Calculated properties

| Crystal | Space group | System | Functional | Remark | Electron affinity (EA) [eV] | measured |
|---|---|---|---|---|---|---|
| BaCdAsF | P4/nmm | (100) face, 6.6 Å thick film | rSCAN | - | 2.8 | - |
| 1T-SnSSe | - | two-dimensional (2D) nanosheet, 2-layer stack | r2SCAN+rVV10 | doubtful | 5.6 | - |
| YScInN₃ | I4mm | (110) face, 9.4 Å thick film | PBEsol | - | 2.9 | - |
| In5GaSe4S2 | Cm | sheet, 1 layer | PBE+D3(BJ) | doubtful | 4.4 | - |
| cubic BSb | - | (110) face, 9.2 Å thick film | RPBE | - | 4.3 | - |
| BiTeI | - | Si_Bi in a sheet, +0.75% in-plane biaxial strain, 25% Si doping | r²SCAN | doubtful | 4.7 | - |
| PdTeSe | P3m1 | (112̄0) face, 3.9 Å thick film | LDA | - | 4.2 | - |
| wurtzite AlSb | P6₃mc | (112̄0) face, 10.9 Å thick film | PBE+D2 | - | 3.9 | AlSb (zincblende, F-43m): electron affinity 3.6 eV (300 K) |